{"compound": "Hf5ZrN4", "space_group": "C2/m", "method": "DFT (r2SCAN)", "compression modulus [GPa]": 212}
{"compound": "ZnHfN2", "space_group": "Pna21", "method": "DFT (r2SCAN)", "compression modulus [GPa]": 152}
{"compound": "V2W3Si3C", "space_group": "P6_3/mcm", "method": "DFT (r2SCAN)", "compression modulus [GPa]": 247}
{"compound": "SnWMo2O8", "space_group": "Cm", "method": "DFT (r2SCAN)", "compression modulus [GPa]": 202}
{"compound": "ScCo2Si2", "space_group": "I4/mmm", "method": "DFT (r2SCAN)", "compression modulus [GPa]": 172}
{"compound": "Zn2CoGa3O8", "space_group": "R-3m", "method": "DFT (r2SCAN)", "compression modulus [GPa]": 204}
{"compound": "Zr2Se3", "space_group": "R-3", "method": "r2SCAN+rVV10", "compression modulus [GPa]": 72}
{"compound": "CaRe4B4", "space_group": "P4_2/n", "method": "DFT (PBEsol)", "compression modulus [GPa]": 259}